Q: What does r²SCAN+D4 give for Zr₂NbI₆ (space group P1̄)?
A: The heat of formation is -0.86 eV/atom.

Task: estimate the r2SCAN result for U₃HfSb₅ (space group P6₃/mcm).
Answer: heat of formation -0.71 eV/atom